Simulation summary

r²SCAN+rVV10//rev-vdW-DF2 predicts that solid Fe(C5H4Me)2 (molecular crystal, space group P21/c, 4 formula units per primitive cell) (remark: the same calculation in rev-vdW-DF2 missed its lab check on differences between like compounds) has a sublimation enthalpy at 298 K of 91.7 kJ/mol.

RPBE on rescaled r²SCAN geometries predicts that the Ti_Ru-N_i pair in Ru (P63/mmc) (96-site supercell, 4.29 Å apart, sharing 1 host neighbour, N beside 6 Ru) (remark: not checked against measurements; may not be converged with the k-mesh) has a binding energy (positive if they attract) of -0.016 eV.

r²SCAN with HSE06 band edges gives interstitial Pd in HfZrO4 (P-1) (an ordered alloy) (remark: a lower state may be missing; less sure for a partly filled d or f shell; a charge may not be stable; the host's gap may be too narrow) a transition level above valence band (+2/+1) of 2.99 eV, a transition level below conduction band (+2/+1) of 2.39 eV, a transition level above valence band (+1/0) of 3.01 eV and a transition level below conduction band (+1/0) of 2.37 eV.

RPBE//rev-vdW-DF2 predicts that SiH3SiH2SiH2 adsorbed on Si-terminated NbSi2(10-12) precovered with 13.7 Si per nm² (1.53 nm² cell) (remark: the same calculation in rev-vdW-DF2 missed its lab check on clean surfaces; an adsorbed state may be short-lived; the layer has a lower arrangement that the search missed) has a change in adsorption energy from the clean surface (positive if weaker) of 0.41 eV.

DD-PBE0 on HSE06 geometries gives a germanium–aluminum defect pair (Ge_Y–Al_Y) in C-type Y2O3 (charge 0, spin 1/2, on the Y site with 6 O at a mean 2.28 Å and the Y site with 6 O at a mean 2.28 Å, about C1 symmetry, nucleus: O with 1 Ge at 1.82 Å and 2 Y at 2.25 to 2.32 Å, 1.82 Å from the atom with the most spin) (remark: this charge is never the stable one) an isotropic ¹⁷O hyperfine coupling a of -45.2 MHz, an axial ¹⁷O hyperfine coupling b (A∥ = a + 2b) of -14.8 MHz, a quadrupole coupling eQVzz/h of ¹⁷O of -5.45 MHz and a net spin on the atom (in its Voronoi cell) of 0.088 electrons.

r²SCAN ΔSCF on r²SCAN+rVV10 geometries gives an O atom (bonded to C, and to Zr of the surface) of intact adsorbed RuCpEt(CO)2 on OH-terminated m-ZrO2(-111) (4.5 bridging OH nm⁻²) (coverage 0.75 per nm²) (remark: its lab check passed, but had no case like this) a core-level O 1s binding energy (from the vacuum level of the adsorbate-free surface, calibrated to one measured line) of 538.55 eV, a core-level O 1s binding-energy shift (relative to the substrate's own line) of 3.89 eV, an initial-state part of the O 1s shift (relative to the substrate's own line) of 3.08 eV and a final-state (screening) part of the O 1s shift (relative to the substrate's own line) of 0.81 eV.

ωB97M-V/SMD//B3LYP-D4 predicts that the aqueous cleavage of the Si-N bond of SiF3-NHCH3 (a cluster model of SiCN) by HF (3 further explicit waters, etchant at 1 mol/L, associative path) (remark: this method missed its lab check) has an electronic energy of the reactant complex relative to the separated reactants of -20.2 kJ/mol, an electronic energy of the first transition state relative to the separated reactants (Si-F forms and 2 H transfers) of -19.8 kJ/mol, an electronic energy of the first intermediate relative to the separated reactants (adduct) of -61.2 kJ/mol, an electronic energy of the second transition state relative to the separated reactants (2 H transfers) of -59.2 kJ/mol, an electronic energy of the second intermediate relative to the separated reactants (adduct) of -124.4 kJ/mol and an electronic energy of the third transition state relative to the separated reactants (Si-O forms) of -115.7 kJ/mol.

r²SCAN-D4//ωB97X-D3(BJ) gives the gas-phase dissociative electron attachment e⁻ + Co(CO)(NO)(NMe3) → Co(CO)(NMe3) + NO⁻ (remark: not checked against measurements) a thermochemical threshold energy at 0 K of 2.04 eV.

r²SCAN+rVV10 predicts that a free-standing (101) film of 6 cation layers cut from tetragonal (P42/nmc) HfO2 (indexed on a 3.6 × 3.6 × 5.2 Å cell, with 2 H2O taken up on each face, doped with 2 La for Hf and 1 O vacancy per 45 Å² cell, dopants in the middle layers) (remark: not checked against measurements; the doped film is only metastable; sensitive to the arrangement of H; its sign can depend on which middle layer the dopants took) has a change on doping in the vacuum-level step (face with the higher vacuum level before doping minus face with the lower vacuum level before doping) of -0.64 eV.

RPBE ΔSCF on r²SCAN+rVV10 geometries gives a Cl atom (in Cl3Ta; bonded to Ta) of reacted TaCl5 (split into Cl3Ta (on Ta) and 2 × Cl (on Ta)) on bare (110)-oriented tantalum surface (coverage 0.81 per nm²) (remark: not checked against measurements; other products may be lower) a core-level Cl 2p3/2 binding-energy shift (relative to Cl bonded to Ta in gaseous TaCl5, a mean over 5 such atoms, after adding the adsorbate-free surface's work function) of -2.52 eV.

r²SCAN on HSE06 geometries predicts that a silicon-on-carbon antisite defect in beta-SiC (3C polytype, charge +1, spin 1/2, about Cs symmetry, nucleus: C with 4 Si at 1.85 to 1.90 Å, 3.18 Å from the atom with the most spin) (remark: in a test radical the isotropic part was over 25% off the all-electron value) has an isotropic ¹³C hyperfine coupling a of 12.6 MHz and an axial ¹³C hyperfine coupling b (A∥ = a + 2b) of 6.39 MHz.

r²SCAN+rVV10 predicts that a shorted capacitor of polar (Pca21) Hf0.5Zr0.5O2 (001) between N-ended TiN(111) electrodes (8 cation planes thick, ordered alloy, rock-salt TiN strained to fit the film, abrupt single-domain model, polarization counted from cubic fluorite) (remark: not checked against measurements) has a mean out-of-plane polar cation-anion offset in the bulk of 0.29 Å.

binary-encounter-Bethe (BEB) theory on G0W0 levels//ωB97X-D3(BJ) predicts that gaseous RuO2Br2 (name: dibromodioxoruthenium) (remark: not checked against measurements) has an electron-impact ionization rate coefficient (Maxwellian electrons, kT = 2 eV) of 3.6e-16 m³/s, an electron-impact ionization rate coefficient (Maxwellian electrons, kT = 3 eV) of 3.2e-15 m³/s, an electron-impact ionization rate coefficient (Maxwellian electrons, kT = 5 eV) of 2.1e-14 m³/s and an electron-impact ionization rate coefficient (Maxwellian electrons, kT = 10 eV) of 1.1e-13 m³/s.

RPBE on r²SCAN geometries predicts that an iridium substitutional on tantalum in N1 Ta2 (P-31m) (remark: not checked against measurements) has a solution energy (against bulk Ir and bulk Ta) of 2.46 eV.

r²SCAN with HSE06 band edges + a polaron self-interaction correction predicts that a silver substitutional on carbon in C1 N4 Si2 (Aea2) (with the pure elements as reservoirs) (remark: not converged with the cell's size; not checked against measurements) has a formation energy with Fermi level in mid gap of 6.25 eV and a most stable charge with Fermi level in mid gap of -2 e.

PBEsol on HSE06 geometries predicts that a vanadium substitutional on titanium in tetragonal SrTiO3 (charge -1, spin 1, about C1 symmetry, nucleus: Ti with 6 O at 1.85 to 2.04 Å, 3.87 Å from the atom with the most spin) (remark: some of the distortion may be the host's own) has a net spin on the atom (in its Voronoi cell) of 0.071 electrons.